According to transition-state theory on r2SCAN+rVV10, the reaction AlHMe2 → AlC2H6* + H* (AlHMe2 = hydridodimethylaluminium) at a full inhibitor layer of (dimethylamino)trimethylsilane (bound by SiMe3(NMe2) + H* → SiC3H9* + C2H7N; 2.8 per nm²) on amorphous SiO2 with 4.1 OH per nm² (1.45 nm² cell, gas at 10 Pa) (remark: not checked against measurements; one patch of a glass that a learned potential made; the slab has a lower form; with estimated vibrations) has a lg(r_net / s⁻¹) per site, competing pathways excluded, T = 150 °C of -2.7, a lg(r_net / s⁻¹) per site, competing pathways excluded, T = 250 °C of -2.7 and a lg(r_net / s⁻¹) per site, competing pathways excluded, T = 350 °C of -2.6.

According to transition-state theory on r2SCAN+rVV10, the reaction Ru(chd)(CO)3 → C9H7O3Ru* + H* (by C-H scission, on the surface's metal atoms; Ru(chd)(CO)3 = tricarbonyl(1,3-cyclohexadiene)ruthenium) at a full inhibitor layer of aniline (bound by aniline → C6H6N* + ½ H2; 4.5 per nm²), less one molecule per cell, on bare TiN(100) surface (1.78 nm² slab cell, gas phase at 10 Pa) (remark: not checked against measurements; assumes that the H is carried off; from a constrained structure, not a true saddle; other bonds change too; with estimated vibrations) has a lg(r_net / s⁻¹) per site, competing pathways excluded, T = 150 °C of -22.4, a lg(r_net / s⁻¹) per site, competing pathways excluded, T = 250 °C of -18.5 and a lg(r_net / s⁻¹) per site, competing pathways excluded, T = 350 °C of -15.8.

According to transition-state theory on optB88-vdW//r2SCAN+rVV10, the reaction Zr(NMe2)4 → Zr(NMe2)3* + NMe2* (Zr(NMe2)4 = tetrakis(dimethylamido)zirconium) at a full inhibitor layer of butanethiol (bound by BuSH → C4H9S* + ½ H2; 6.1 per nm²) on clean tungsten (110) surface (1.48 nm² slab cell, gas phase at 10 Pa) (remark: not checked against measurements; a surface atom is drawn up, over an unknown barrier; from a constrained structure, not a true saddle; the final products' energy is unknown; with estimated vibrations) has a lg(r_net / s⁻¹) per site, competing pathways excluded, T = 150 °C of -99.9, a lg(r_net / s⁻¹) per site, competing pathways excluded, T = 250 °C of -82.1 and a lg(r_net / s⁻¹) per site, competing pathways excluded, T = 350 °C of -69.9.

According to transition-state theory on ωB97M-V//r2SCAN+rVV10, the reaction Hf(NMe2)4 → HfC8H24N4(H)* (in which the surface's O-H bond parts, with what it took from the surface in brackets; Hf(NMe2)4 = tetrakis(dimethylamido)hafnium) on aminated monoclinic HfO₂(001) surface with 3.8 NH₂ and 3.8 OH groups per nm² (all in bridging sites) (1.06 nm² slab cell, gas phase at 10 Pa) (remark: r2SCAN+rVV10 missed its lab check on sticking probabilities; crowded by its periodic images; the product can fall back, so it assumes a further step that takes 1 s; the slab has a lower form; with estimated vibrations) has a lg(r_net / s⁻¹) per site, competing pathways excluded, T = 150 °C of 4.1, a lg(r_net / s⁻¹) per site, competing pathways excluded, T = 250 °C of 2.5, a lg(r_net / s⁻¹) per site, competing pathways excluded, T = 350 °C of -1.0 and a lg(r_net / s⁻¹) per site, competing pathways excluded, T = 450 °C of -3.6.

According to transition-state theory on optB88-vdW//r2SCAN+rVV10, the reaction C4H11O3Si* + H2 → Si(nBu)(OH)3 + H* at a full inhibitor layer of butyltrihydroxysilane (bound by Si(nBu)(OH)3 → SiC4H11O3* + ½ H2; 5.1 per nm²) on clean ruthenium (0001) surface (1.57 nm² slab cell, gas phase at 10 Pa) (remark: r2SCAN+rVV10 missed its lab check on layers' densities and losses; other bonds change too) has a lg(r_net / s⁻¹) per site, competing pathways excluded, T = 150 °C of -9.7, a lg(r_net / s⁻¹) per site, competing pathways excluded, T = 250 °C of -5.5, a lg(r_net / s⁻¹) per site, competing pathways excluded, T = 350 °C of -3.0 and a lg(r_net / s⁻¹) per site, competing pathways excluded, T = 450 °C of -2.1.

According to transition-state theory on r2SCAN+rVV10, the reaction HfCl4 → HfCl3* + Cl* at a full inhibitor layer of hexafluoroacetylacetone (enol) (bound by Hhfac → C5HO2F6* + ½ H2; 2.7 per nm²) on clean copper (111) surface (1.48 nm² slab cell, gas phase at 10 Pa) (remark: not checked against measurements; from a constrained structure, not a true saddle; the inhibitors move aside, over an unknown barrier; the top may be a constrained point on the way into the layer; with estimated vibrations) has a lg(r_net / s⁻¹) per site, competing pathways excluded, T = 150 °C of -2.8, a lg(r_net / s⁻¹) per site, competing pathways excluded, T = 250 °C of -2.2 and a lg(r_net / s⁻¹) per site, competing pathways excluded, T = 350 °C of -1.9.